A gain peak (mostly the antisymmetric Si-O stretch of O bonded to two Si) in the infrared difference spectrum (after less before, reacting groups only, field normal to the surface, 20 cm-1 line width) of the step O-H* + SiMe3Cl → O-SiMe2Cl* + CH4 on α-cristobalite SiO2(101) with 4.9 single silanols per nm² (1.6 nm² cell) was studied in r2SCAN+rVV10 (remark: not checked against measurements; the product may have lower forms), where its infrared intensity per cell of a single line as high as the gain peak equals 370 km/mol.